DFT results

AcS (Fm-3m) | r²SCAN+rVV10 | absorption of a small sphere in water (400 to 700 nm): 59 μm²/μm³ | absorption of a small sphere in water (700 to 1350 nm): 4.9 μm²/μm³
Ca2Pd2Al3 (C2/m) | r2SCAN | absorption of a small sphere in water (400 to 700 nm): 26 μm²/μm³ | absorption of a small sphere in water (700 to 1350 nm): 6.3 μm²/μm³
Ag2BaSbTe4 (I222) | r²SCAN+rVV10 | absorption of a small sphere in water (400 to 700 nm): 12 μm²/μm³ | absorption of a small sphere in water (700 to 1350 nm): 4.6 μm²/μm³
S3Sr4 (R-3m) | r²SCAN+rVV10 | absorption of a small sphere in water (400 to 700 nm): 5.6 μm²/μm³ | absorption of a small sphere in water (700 to 1350 nm): 14 μm²/μm³
Ru2Ta2Zr (Cmcm) | r2SCAN | absorption of a small sphere in water (400 to 700 nm): 9.0 μm²/μm³ | absorption of a small sphere in water (700 to 1350 nm): 4.5 μm²/μm³
Sr2Ir4GeAs3 (P-4m2) | r2SCAN | absorption of a small sphere in water (400 to 700 nm): 22 μm²/μm³ | absorption of a small sphere in water (700 to 1350 nm): 6.0 μm²/μm³
N6Sr3W2 (I4/mmm) | r2SCAN | absorption of a small sphere in water (400 to 700 nm): 6.9 μm²/μm³ | absorption of a small sphere in water (700 to 1350 nm): 2.4 μm²/μm³
Nb2Ru3V (P4/mmm) | r2SCAN | absorption of a small sphere in water (400 to 700 nm): 7.3 μm²/μm³ | absorption of a small sphere in water (700 to 1350 nm): 3.8 μm²/μm³
MoNi3Pt3 (P63/m) | r2SCAN | absorption of a small sphere in water (400 to 700 nm): 9.5 μm²/μm³ | absorption of a small sphere in water (700 to 1350 nm): 2.7 μm²/μm³
As4Rh (P21/c) | r2SCAN | absorption of a small sphere in water (400 to 700 nm): 8.6 μm²/μm³ | absorption of a small sphere in water (700 to 1350 nm): 5.7 μm²/μm³
Ga2RuSr2 (C2/m) | r2SCAN | absorption of a small sphere in water (400 to 700 nm): 23 μm²/μm³ | absorption of a small sphere in water (700 to 1350 nm): 7.1 μm²/μm³
Au2BaMg (Pnma) | r2SCAN | absorption of a small sphere in water (400 to 700 nm): 32 μm²/μm³ | absorption of a small sphere in water (700 to 1350 nm): 5.9 μm²/μm³
Au5CuMg2 (Pbam) | r2SCAN | absorption of a small sphere in water (400 to 700 nm): 23 μm²/μm³ | absorption of a small sphere in water (700 to 1350 nm): 1.8 μm²/μm³
Nb3S6Si (P6322) | r2SCAN | absorption of a small sphere in water (400 to 700 nm): 10 μm²/μm³ | absorption of a small sphere in water (700 to 1350 nm): 2.0 μm²/μm³
MgCu2Zn6 (Immm) | r2SCAN | absorption of a small sphere in water (400 to 700 nm): 10 μm²/μm³ | absorption of a small sphere in water (700 to 1350 nm): 3.0 μm²/μm³
InLa2Ni4Sb3 (P-4m2) | r2SCAN | absorption of a small sphere in water (400 to 700 nm): 17 μm²/μm³ | absorption of a small sphere in water (700 to 1350 nm): 8.8 μm²/μm³